DFT results

r2SCAN+rVV10 gives non-defect Si-O bond near the interface of a-SiO2 covered by a-HfO2 (1.3 Å into the amorphous SiO2 from interface 1, total charge 0, reaction: among the atoms of Si-O + HCl, a step that breaks Cl-H and forms O-H and Si-Cl) (remark: one path at one site in one model; not checked against measurements) an energy of the initial state with respect to the neutral site plus free HCl of 0.09 eV and an energy of the final state with respect to the neutral site plus free HCl of 2.64 eV.
B3LYP-D4/C-PCM with no outer waters gives [Hf(C2H3O2)2(OH)4]²⁻(aq) (distorted pentagonal bipyramidal, singlet, ligand bound by 3 carboxyl O; ligand, in any protonation state: acetate) a length of the O–H bond to the most positive H atom of 0.966 Å, a ZPVE of 394.0 kJ/mol and a Hf coordination number of 7.
PBEsol gives a (001) BaTiO3/CaTiO3 perovskite SL (alternating layers 1 and 1 cation planes thick, mechanically free) (remark: not checked against measurements) an energy of formation from the perovskites, 0.5 BaTiO3 + 0.5 CaTiO3 of 149.9 meV per formula unit.
LAK on r2SCAN geometries gives an In atom (bonded to 5 O at 2.05 to 2.28 Å) in amorphous In-Ga-Zn oxide (In:Ga:Zn = 2:1:3) (defect-free, quenched sample 4) (remark: such values missed their lab check, which had only other elements; a learned potential made the glass) a ¹¹⁵In nuclear quadrupole coupling constant (C_Q) of -240 MHz.
rev-vdW-DF2 gives the AsH3 adsorption complex on clean Ta(110) (coverage 0.81 per nm², reacted: split into As (on Ta) and 3 × H (on Ta), 3 As-H bonds opened) (remark: the same calculation in r2SCAN+rVV10 missed its lab check) a reaction energy for chemisorption from the gas, with reaction at the surface (negative = exothermic) of -5.61 eV.
r2SCAN with a full core hole predicts that an O atom (neighbours Zn at 1.96 Å (which has 4 O), In at 2.06 Å (5 O), In at 2.10 Å (5 O); 2.63 Å from the defect) at an O vacancy (charge 0; the missing O was bonded to 2 Ga and 1 Zn; nearest metals Ga at 1.5 Å, Zn at 1.8 Å, In at 2.5 Å, Ga at 3.0 Å and Zn at 3.2 Å) in amorphous In-Ga-Zn oxide (In:Ga:Zn = 2:3:1) (1 eV broadening, energy scale calibrated to ZnO's measured peak) (remark: such values missed their lab check; a learned potential made the glass) has a leading-edge position of the O K-edge XAS at σ_abs = 0.25 Mb of 530.94 eV, an O K-edge XAS centroid (528–548 eV) of 538.53 eV, an E_peak (O K-edge XAS, peak 1 of 3) of 533.1 eV, an energy of the 2nd of 3 peaks in the O K-edge XANES of 537.1 eV and an energy of the 3rd of 3 peaks in the O K-edge XAS spectrum of 540.0 eV.
HSE06 gives N_O near the a-SiO2/a-InGaZnO4 interface (at a depth of 6.5 Å in amorphous InGaZnO4 from interface 1, with 1 Ga, 1 In and 1 Zn nearest neighbors) (remark: one site in one model) a net spin magnetic moment in charge state +5 of 0.00 Bohr magnetons, a distance from the N atom to its nearest bonded neighbor, O, in the +5 charge state of 1.222 Å and an atomic charge of N in the intrinsic atomic orbital basis, charge state +5 of 0.37 e.
r2SCAN with HSE06 band edges gives Sr replacing Zn in Zn4SeS3 [P-43m] (ordered alloy, at the chemical-potential limit that minimizes the defect formation energy, μ_Sr = -4.72 eV and μ_Zn = -1.7 eV referenced to the elements) (remark: not converged with the cell's size; not checked against measurements) a formation energy at the VBM for charge state +2 of 2.39 eV, a formation energy at the VBM for charge state 0 of 1.87 eV, a formation energy at the VBM for charge state -1 of 5.79 eV and a ΔHf (EF = E_VBM + Eg/2) of 1.87 eV.
r2SCAN with half a core hole gives an O atom (of a hydroxyl; neighbours Ga at 1.87 Å (which has 4 O), In at 2.20 Å (5 O); H at 0.975 Å; 0.97 Å from the defect) at interstitial H (charge +1; as a hydroxyl; nearest metals Ga at 2.4 Å, In at 2.6 Å, Ga at 2.7 Å, Zn at 2.9 Å and Ga at 3.2 Å) in amorphous In-Ga-Zn oxide (In:Ga:Zn = 1:3:2) (remark: such values missed their lab check; a learned potential made the glass) an O K-edge NEXAFS onset shift referenced to the same atom without the defect of 2.46 eV and an O K-edge absorption centroid shift relative to the same atom without the defect of 1.61 eV.
r2SCAN+rVV10 gives a free-standing (111) slab of polar orthorhombic (Pca21) Hf0.5Zr0.5O2 with 6 cation layers (polar axis ∥ c, Hf–Zr alternating planes, 1×2 cell, 2(OH⁻ on +P face + H⁺ on −P face), 2 Y on Hf and 1 V_O per 91 Å² cell, dopants at the −P surface, in its outermost cation layer) (remark: not checked against measurements; includes a lasting rearrangement of the host) a mean bond-vector displacement upon doping in cation plane 1, counted from the positive polarization face of 0.00 Å, a mean bond-vector displacement upon doping in cation plane 2, counted from the positive polarization face of 0.00 Å, a mean bond-vector displacement upon doping in cation plane 3, counted from the positive polarization face of 0.01 Å, a mean bond-vector displacement upon doping in cation plane 4, counted from the positive polarization face of 0.02 Å, a mean bond-vector displacement upon doping in cation plane 5, counted from the positive polarization face of 0.12 Å and a mean bond-vector displacement upon doping in cation plane 6, counted from the positive polarization face of 0.47 Å.
HSE06 predicts that a missing In atom neighboring Si replacing In in zinc blende indium(III) phosphide (ground-state structure at each charge state q) has a formation enthalpy change ΔHf of the defect (q = -2, EF = E_VBM) at -1.5% hydrostatic volumetric strain of -256 meV, a formation enthalpy change ΔHf of the defect (q = -2, EF = E_VBM) at +1.5% hydrostatic volumetric strain of 224 meV, a ΔEf at -2% biaxial strain in the (001) plane, lowest-energy defect orientation, q = -2, EF = E_VBM of -517 meV, a ΔEf at +2% biaxial strain in the (001) plane, lowest-energy defect orientation, q = -2, EF = E_VBM of -58 meV, a ΔE_form (-1% strain, uniaxial stress ∥ [110], q = -2, EF at VBM, most stable orientation) of -189 meV and a ΔE_form (+1% strain, uniaxial stress ∥ [110], q = -2, EF at VBM, most stable orientation) of -25 meV.
rev-vdW-DF2 gives the reaction HCOOH* → HCOO* + H* on Mo(110) precovered with 7.1 CO per nm² (1.12 nm² cell) (remark: not checked against measurements) a surface reaction energy ΔE, each adsorbate in its own cell of -0.81 eV.
harmonic transition-state theory on optB88-vdW//rev-vdW-DF2 predicts that the reaction Cu(hfac)2* → Cu(hfac)* + hfac* on Al-terminated θ-CuAl2(001) precovered with 1.6 CH3CH(CH2)CH3 per nm² (1.83 nm² cell, hfac: hexafluoroacetylacetonate) (remark: the same calculation in rev-vdW-DF2 missed its lab check on clean surfaces' barriers; the surface itself rearranges; an adsorbed state may be short-lived; it may split as it lands; the layer has a lower arrangement that the search missed; the saddle has no imaginary mode on a rigid slab; may be too fast, as any rise to the separated fragments isn't counted) has a 200 °C forward rate constant, log10(k/s⁻¹) of 12.4, a 300 °C forward rate constant, log10(k/s⁻¹) of 12.4 and a 400 °C forward rate constant, log10(k/s⁻¹) of 12.4.
r²SCAN gives a Zn atom (bonded to 4 O; 3.43 Å from the defect) at interstitial H (charge -1; as H on metal; nearest metals Zn at 1.6 Å, Zn at 1.7 Å, Ga at 2.8 Å, Ga at 3.3 Å and Zn at 3.4 Å) in amorphous gallium-zinc oxide (1:1 Ga:Zn) (remark: not checked against measurements; a learned potential made the glass; usually not the lowest form at this charge; includes a lasting rearrangement of the glass; without the cell's charged background, about 0.2 eV higher per unit of positive charge; with the core hole its sign may differ) a Zn 1s XPS binding energy shift (initial-state approximation) referenced to the mean of all Zn sites in the defect-free film of -0.30 eV and an initial-state zinc 1s core-electron binding energy minus that of the same atom without the defect of -0.15 eV.
ωB97M-V/SMD//B3LYP-D4 gives the aqueous cleavage of the In-N bond of InF2(H2O)-NHIn(OH)2(H2O) (a cluster model of InN) by OH⁻ (3 further explicit waters, etchant at 1 mol/L, hydrolysis) (remark: this method missed its lab check; the change with temperature is unreliable; the metal has fewer neighbors than in many solids, so may react far more easily than its film; the metal may hold too few waters; ωB97M-V's barriers on metals are below measured ones; forms with a further bridge, which can be much lower, were left out) a Δ‡G at 80 °C (greatest increase from the reactants or any preceding local minimum) of 63.6 kJ/mol and a per-bond log10 TST rate (rate in s⁻¹) for 1 M etchant at T = 80 °C of 3.5.
r2SCAN+rVV10 gives an F atom (bonded to Mo; F-Mo 1.81 Å) of intact adsorbed MoF6 on fluorinated monoclinic HfO2(-111), with 18.3 F per nm² (coverage 0.76 per nm²) (remark: the surface is metastable, as it has a lower form; a bond of the surface opens) a Δz above the uppermost heavy atom of the adsorbate-free surface of 3.7 Å.
r²SCAN predicts that an O atom (bonded to 1 In and 2 Ga; 3.26 Å from the defect) at an O vacancy with one H 2.9 Å away (charge -1; as H on metal; the missing O was bonded to 1 Ga and 3 Zn; the metals nearest to the vacant site are Zn at 1.7 Å, Ga at 1.7 Å, Zn at 1.7 Å, Zn at 2.6 Å and Zn at 2.9 Å) in amorphous oxide with a metal composition of In:Ga:Zn = 1:3:6 (remark: not checked against measurements; a learned potential made the glass; metals trap two of the electrons, and in HSE06 such forms are almost never as stable as charge +1; without the cell's charged background, about 0.2 eV higher per unit of positive charge; with the core hole its sign may differ) has an O 1s XPS binding energy shift (initial-state approximation) referenced to the mean of all O sites in the defect-free film of -0.32 eV and an initial-state oxygen 1s core-electron binding energy minus that of the same atom without the defect of -0.21 eV.
harmonic transition-state theory on rev-vdW-DF2 predicts that the reaction Ni(iPr-amd)2* → Ni(iPr-amd)* + iPr-amd* on Al/Ni-terminated NiAl(110) precovered with 0.6 iPr-amd per nm² (1.64 nm² cell, iPr-amd: N,N'-diisopropylacetamidinate) (remark: this method missed its lab check on clean surfaces' barriers; the layer rearranges into a higher form than its reference, and a lower one may exist; the barrier may be far too high, as the path may not begin at the reactant's lowest pose; the barrier may be far too high, as the top wasn't joined to the reactant; no saddle, as the path falls straight to the products; may be too fast, as any rise to the separated fragments isn't counted) has a 200 °C forward rate constant, log10(k/s⁻¹) of 2.7, a 300 °C forward rate constant, log10(k/s⁻¹) of 4.3 and a 400 °C forward rate constant, log10(k/s⁻¹) of 5.5.
r²SCAN gives an O atom (bonded to 1 In, 1 Ga and 1 Zn; 3.65 Å from the defect) at an O vacancy (charge +2; the missing O was bonded to 1 In and 1 Ga; nearest metals In at 2.3 Å, Zn at 2.9 Å, Ga at 3.1 Å, In at 3.2 Å and In at 3.3 Å) in amorphous InGaZnO4 cooled from the melt at 3 K/ps (remark: such values missed their lab check; a learned potential made the glass; includes a lasting rearrangement of the glass) a ¹⁷O C_Q of -3.34 MHz and a quadrupolar asymmetry parameter ηQ of 0.40.
RPBE//rev-vdW-DF2 predicts that NH adsorbed on the Rh(211) surface with 9.4 preadsorbed NH per nm² (A = 1.07 nm²) (remark: the same calculation in rev-vdW-DF2 missed its lab check on clean surfaces) has an E_f (vs. NH3(g), H2(g)) of 1.64 eV and an adsorption energy relative to that on the clean surface (positive = destabilized) of 1.39 eV.
r2SCAN+rVV10 gives the Cu interstitial in ZnMgSe2 [P-4m2] (ordered alloy) a Bader charge of the Cu atom in charge state +1 of 0.37 e.
DD-PBE0 on HSE06 geometries gives a missing O atom neighboring Si replacing Hf in hafnium zirconate (HfZrO4) [Pc] (polar orthorhombic polymorph, (001) planes occupied alternately by hafnium and zirconium, net charge -1, electron spin 1/2, at the oxygen position averaging 2.11 Å from 2 Hf and 1 Zr, symmetry close to C1) a summed spin population Σρ(Hf) of 0.08 electrons, a summed spin population Σρ(O) of 0.31 electrons, a summed spin population Σρ(Si) of 0.46 electrons and a summed spin population Σρ(Zr) of 0.15 electrons.
r2SCAN on HSE06 geometries predicts that Te on P's site next to a vacancy of Ga in zinc-blende GaP [F-43m] (charge +1, spin 3/2, about C3v symmetry, nucleus: P with 4 Ga at 2.36 to 2.37 Å, 3.79 Å from the atom with the most spin, mean of 3 alike) (remark: the ground state is unsure; the isotropic part lacks core polarization) has an isotropic ³¹P hyperfine coupling constant of 17.5 MHz and an anisotropic part of the ³¹P hyperfine tensor, (A∥ − a_iso)/2 of 6.58 MHz.
LAK on r2SCAN geometries predicts that an O atom (bonded to 3 In and 1 Ga; 3.09 Å from the defect) at interstitial H (charge +1; as a hydroxyl; nearest metals Ga at 2.4 Å, In at 2.6 Å, In at 2.7 Å, In at 2.8 Å and In at 3.1 Å) in amorphous indium-gallium oxide (3:1 In:Ga) (remark: such values missed their lab check; a learned potential made the glass) has a ¹⁷O C_Q of -1.76 MHz.